compound & symmetry & system & method & remark & result \\
\hline
ZrSiO$_{4}$ & No. 141 & Re$_\text{Si}$ center & r2SCAN & this charge state isn't settled & r$_{min}$(Re–O), charge state q = -1 1.90 Å; rhenium displacement from the lattice site in the -1 charge state 0.00 Å \\
cubic SrTiO$_{3}$ & No. 221 & Re$_\text{Ti}$ center & HSE06 & this charge state isn't settled & r$_{min}$(Re–O), charge state q = +3 1.86 Å; rhenium displacement from the lattice site in the +3 charge state 0.00 Å; r$_{min}$(Re–O), charge state q = +2 1.84 Å; rhenium displacement from the lattice site in the +2 charge state 0.00 Å; r$_{min}$(Re–O), charge state q = +1 1.92 Å; rhenium displacement from the lattice site in the +1 charge state 0.00 Å \\